Computed values

CsCl-type TbZn(110)/η′-Cu6Sn5(100) | r2SCAN+rVV10 | work of separation 2.35 J/m^2 | shortest interatomic distance across the interface 2.50 Å | V_CPD -0.89 eV
cubic HfN(100)/marcasite-type NiSb2(101) | r2SCAN+rVV10 | work of separation 1.82 J/m^2 | shortest interatomic distance across the interface 2.84 Å | V_CPD -2.57 eV
cubic Y2O3(110)/rock-salt MgO(100) | r2SCAN+rVV10 | work of separation 0.93 J/m^2 | shortest interatomic distance across the interface 2.10 Å | interface dipole potential step ΔV -0.39 eV
hexagonal AlB2(10-11)/cubic SrCl2(111) | r2SCAN+rVV10 (remark: this method failed a lab check: work of separation) | work of separation 0.38 J/m^2
rhombohedral MoS2(0001)/rhombohedral KHoS2(0001) | r2SCAN+rVV10 | work of separation 0.31 J/m^2 | shortest interatomic distance across the interface 3.23 Å | interface dipole potential step ΔV 2.65 eV
tetragonal SrWO4(101)/hexagonal In2Se3(10-10) | r2SCAN+rVV10 | work of separation 0.50 J/m^2 | shortest interatomic distance across the interface 2.18 Å | interface dipole potential step ΔV -1.63 eV
Ba(110) on YB2(10−11) (aluminium diboride structure) | r2SCAN+rVV10 | work of separation 1.43 J/m^2 | work of adhesion (limited to the metal's work of cohesion) 0.80 J/m^2 | contact angle θ 0 degrees | interface spacing 2.57 Å
monoclinic TaTe2(20-1)/tetragonal ZrO2(101) | r2SCAN+rVV10 (remark: this method failed a lab check: work of separation) | work of separation 0.48 J/m^2
cubic LuMg(100)/cubic LaRh2(100) | r2SCAN+rVV10 | work of separation 3.79 J/m^2 | shortest interatomic distance across the interface 2.62 Å | V_CPD -0.12 eV
cubic SrHg(111)/rhombohedral InSe(0001) | r2SCAN+rVV10 (remark: this method failed a lab check: work of separation) | work of separation 0.99 J/m^2
perovskite YScO3(110)/rhombohedral MgPdF6(01-12) | r2SCAN+rVV10 | work of separation 1.59 J/m^2 | shortest interatomic distance across the interface 1.97 Å | interface dipole potential step ΔV -2.77 eV
monoclinic As2Se3(010)/monoclinic SrSiO3(11-1) | r2SCAN+rVV10 | work of separation 0.29 J/m^2 | shortest interatomic distance across the interface 2.12 Å | interface dipole potential step ΔV 0.24 eV
tetragonal HfO2(001)/triclinic HfZrO4(001) [baddeleyite (001)] | r2SCAN+rVV10 | work of separation 3.66 J/m^2 | shortest interatomic distance across the interface 2.13 Å | interface dipole potential step ΔV 0.04 eV
tetragonal BaTe3(100)/cubic CdTe(111)B | r2SCAN+rVV10 | work of separation 0.63 J/m^2 | shortest interatomic distance across the interface 2.77 Å | interface dipole potential step ΔV -0.53 eV
1T-PdTe2(0001)/orthorhombic ZrTe5(010) | r2SCAN+rVV10 | work of separation 0.24 J/m^2 | shortest interatomic distance across the interface 3.69 Å | V_CPD 0.37 eV
hexagonal MoTe2(0001)/zircon-type YVO4(100) | r2SCAN+rVV10 | work of separation 0.38 J/m^2 | shortest interatomic distance across the interface 3.12 Å | interface dipole potential step ΔV -0.24 eV
tetragonal InBi(001)/tetragonal Ga2AsP(001) [zincblende (100)] | r2SCAN+rVV10 (remark: this method failed a lab check: work of separation) | work of separation 0.39 J/m^2
Im-3m Fe(100) on P63/mmc Os(10-10) | r2SCAN+rVV10 | work of separation 5.50 J/m^2 | shortest interatomic distance across the interface 2.47 Å | V_CPD -1.30 eV
cubic RbBr(100)/tetragonal ZnSiAs2(100) | r2SCAN+rVV10 | work of separation 0.14 J/m^2 | shortest interatomic distance across the interface 3.46 Å | interface dipole potential step ΔV -0.40 eV
hexagonal C(0001)/tetragonal InGaSb2(100) [zincblende (110)] | r2SCAN+rVV10 (remark: this method failed a lab check: work of separation) | work of separation 0.23 J/m^2
Cmcm Ta3N5(110) on Pnma CaTiO3(010) | r2SCAN+rVV10 | work of separation 1.82 J/m^2 | shortest interatomic distance across the interface 1.93 Å | interface dipole potential step ΔV 0.38 eV
Pnma FeB(210) on P4/nmm ZrSiS(001) | r2SCAN+rVV10 | work of separation 0.78 J/m^2 | shortest interatomic distance across the interface 2.25 Å | V_CPD 0.26 eV
zinc-blende ZnTe(111)B/rhombohedral Ga2O3(0001) | r2SCAN+rVV10 | work of separation 1.09 J/m^2 | shortest interatomic distance across the interface 1.98 Å | interface dipole potential step ΔV 0.04 eV
tetragonal MgSiAs2(110)/α-Nd2S3(100) | r2SCAN+rVV10 | work of separation 0.91 J/m^2 | shortest interatomic distance across the interface 2.16 Å | interface dipole potential step ΔV 0.01 eV
trigonal Ag2F(10-10)/zircon-type ZrSiO4(110) | r2SCAN+rVV10 (remark: this method failed a lab check: work of separation) | work of separation 1.22 J/m^2
hexagonal Zr(0001)/cubic HfN(100) | r2SCAN+rVV10 | work of separation 3.20 J/m^2 | shortest interatomic distance across the interface 2.35 Å | V_CPD 2.23 eV
fcc Cu(110)/orthorhombic Al2TiO5(010) | r2SCAN+rVV10 (remark: this method failed a lab check: work of separation) | work of separation 1.08 J/m^2
Cu(001)/β-gallia-type Ga2O3(100) stack | r2SCAN+rVV10 (remark: this method failed a lab check: a work of adhesion's change between two substrates) | work of separation 0.85 J/m^2 | work of adhesion (limited to the metal's work of cohesion) 0.85 J/m^2 | contact angle θ 125 degrees
Fm-3m Al(110) on I-42d AgAlS2(101) | r2SCAN+rVV10 (remark: this method failed a lab check: work of separation) | work of separation 1.36 J/m^2
tetragonal BaSrTi2O6(100) [perovskite (110)]/tetragonal InGaAs2(112) [zincblende (110)] | r2SCAN+rVV10 | work of separation 1.12 J/m^2 | shortest interatomic distance across the interface 1.95 Å | interface dipole potential step ΔV -1.66 eV
cubic ZrB12(110)/cubic Y2O3(110) | r2SCAN+rVV10 (remark: this method failed a lab check: work of separation) | work of separation 2.55 J/m^2
rhombohedral ZnPtF6(01-12)/rhombohedral InGaZnO4(11-20) | r2SCAN+rVV10 | work of separation 0.55 J/m^2 | shortest interatomic distance across the interface 1.90 Å | interface dipole potential step ΔV 1.36 eV